Simulation summary

According to rev-vdW-DF2, Zr2Te3Br (R3m) (remark: the magnetic order is undecided) has a largest atomic moment of 0.33 μB, a magnetisation of 0.04 T, a size of the spin polarisation at Fermi level of 27 % and a lead of parallel spins over the best other order of 0.0 meV per magnetic atom.

According to r²SCAN, CsCl-type CoGa has a largest atomic moment of 0.72 μB, a magnetisation of 0.00 T, a size of the spin polarisation at Fermi level of 0.0 % and a lead of parallel spins over the best other order of -39 meV per magnetic atom.